DFT results

reaction cyclo[C(CH3)(SiI2)CHCHCHCH]* → (MeCp)* + SiI2* on Sc/Si-terminated ScSi(010) (axes c < a < b) | r²SCAN+rVV10//rev-vdW-DF2 (remark: the same calculation in rev-vdW-DF2 missed its lab check; a pose with a barely broken bond is lower; the path may rise further; only an estimate, as no saddle converged; a reactant or product has no intact minimum; further bonds break past the saddle) | energy barrier for the surface reaction from the adsorbed initial state 0.36 eV
(111) face of silicon with I at a coverage of 5.2 nm⁻² substituting for H in an original termination of one H per outermost atom, recoil ejection of I from the surface, kick along the outward normal to the I atom, which has 1 I-Si bond to the surface and is outermost, 1.15 nm² cell at 0 K | r²SCAN molecular dynamics (remark: this method missed its lab check on differences between elements' cohesive energies) | Eth for recoil ejection 3.63 eV | threshold recoil energy normalized to the frozen-atom removal energy 1.32
initially bare monoclinic HfO2(-111), then modified (O replaced by 2 Cl: 0.8 per nm²), recoil ejection of Hf from the surface, kick along the outward normal to the Hf atom, which has 5 Hf-O and 2 Hf-Cl bonds to the surface and lies 1.77 Å below the highest atom, 1.31 nm² cell at 0 K, one trajectory after a recoil of 25.53 eV, the departing fragment being the kicked atoms with any ligands that hung on them, less any that have broken away | r²SCAN molecular dynamics | maximum backward pull on the departing fragment 8.71 eV/Å | rise of the departing fragment at the greatest force 2.63 Å
amorphous SiO2 with 4.1 OH per nm², band of the bend of OH bonded to Si (mixed with the Si-O stretch of OH bonded to Si; the lower in wavenumber of 2 such; one mode per cell) at the reacting site after the step O-H* + O-Hf(OH)3* → (O)2Hf(OH)2* + H2O (earlier: HfCl4 binds at O-H and loses Cl as HCl, then H2O replaces the grafted group's Cl with OH, releasing HCl (three times)), 1.5 nm² cell | r²SCAN+rVV10 (remark: such values missed their lab check in r2SCAN+rVV10; one small patch, and a learned potential made the glass; the product may have lower forms) | harm. freq. 957 cm-1
reaction CH3C(O)CHC(CH2)O* → CH3C(O)CHCCH2* + O* on Si-terminated IrSi(011) (axes b < a < c) precovered with 2.5 OH per nm², 1.57 nm² cell | optB88-vdW//rev-vdW-DF2 (remark: not checked against measurements) | reaction energy at infinite separation of the adsorbed species 0.73 eV
Cu (Fm-3m, No. 225), freestanding 1.24-nm-thick (111)-oriented thin film, 6 atomic layers, with 9 Cl atoms/nm² adsorbed in an ordered layer on the top face, 300 K, current along [10-1] | RPBE on rescaled r²SCAN geometries (remark: not checked against measurements; the adsorbed atoms are so close that they probably repel and overlap) | ballistic conductance per unit width 15.4 G₀/nm | Sharvin conductance per unit area 0.940 ×10¹⁵ S/m² | ballistic conductance per unit area normalised by its bulk value 0.840 | fraction of bulk conductivity at the same constant scattering time 0.652 | G_bal/G_bal,clean along the same crystal direction 0.823
gas-phase oxidative addition Rh(EtCp) + CH3CH2I → Rh(C2H5)(EtCp)I | ωB97M-V//ωB97X-D3(BJ) (remark: this method missed its lab check on transition metals' reaction enthalpies) | enthalpy change from reactants to products at 298 K -256.4 kJ/mol | reaction Gibbs energy ΔrG at 100 °C and 1 bar -177.1 kJ/mol | reaction Gibbs energy ΔrG at 200 °C and 1 bar -155.5 kJ/mol | reaction Gibbs energy ΔrG at 300 °C and 1 bar -134.1 kJ/mol | reaction Gibbs energy ΔrG at 400 °C and 1 bar -112.8 kJ/mol
NiAl (Pm-3m), K migration by the vacancy mechanism, on Ni's site, paired with a vacancy of Ni | r²SCAN | potassium Bader net charge in the minimum-energy state 0.38 e | magnetic moment of K in the lowest-energy state 0 μ_B | relaxation volume in the lowest-energy state 15.9 Å³ | closest K-Al contact in the lowest-energy structure 2.66 Å | closest K-Ni contact in the lowest-energy structure 2.82 Å
interstitial oxygen in amorphous indium gallium zinc oxide (In:Ga:Zn = 1:1:4), at a site where it rests at charge 0 as a peroxide ion, with O bonded to Zn at 2.00 Å, In at 2.20 Å, and O bonded to Zn at 1.97 Å, Zn at 1.99 Å, Fermi level at the conduction band minimum, against ½O2 | DD-PBE0 (remark: a learned potential made the glass; not checked against measurements, and a related check on crystals missed; one site in one model) | defect formation energy E^f[X^q] for q = 0 0.62 eV
hydrogenated amorphous carbon with 36 atomic percent hydrogen (simulated as C96H54), reaction C=C + HCl → C(Cl)-CH of one molecule with one C=C bond, at one 1.32 Å bond picked as typical, with the attacked C bonded to 3 C, and the double bond's other C to 1 H and 2 C at angles of 117° and 122° to the bond, with the molecule beside it, before it reacts | r²SCAN+rVV10 (remark: the glass is a bond-switching model) | distance from the attacked C to the double bond's other C 1.32 Å | distance between the attacked C and the Cl of the molecule 2.93 Å | separation of the migrating hydrogen from the molecule-derived chlorine 1.31 Å | distance from the double bond's other C to the transferred H 4.91 Å
θ-Al2O3 (C2/m, No. 12), F_{O}, on the O site with 3 Al neighbours at a mean 1.79 Å, net spin 0 μB at charge +1 and 1 μB at charge 0, in a metastable form at charge +1 | r²SCAN (remark: one charge is never the lowest (negative U); from an extrapolated curve; such values missed their lab check) | E(q = 0, Req of q = +1) − E(q = 0, Req of q = 0) 2.23 eV | Huang–Rhys factor on the q = 0 potential energy surface, starting from the q = +1 structure 38
HfZrO4 (Cmmm), Pd on Zr's site | r²SCAN (remark: this charge state isn't settled) | QTAIM charge of the Pd atom with the defect in the +2 charge state 1.51 e